DFT results

Formula  Space group  Theory  Result
ZrRhSb  F-43m  r²SCAN  volume per atom 20.8 Å³ per atom
TlAg23S8F8  P1  evGW0  calculated band gap 1.55 eV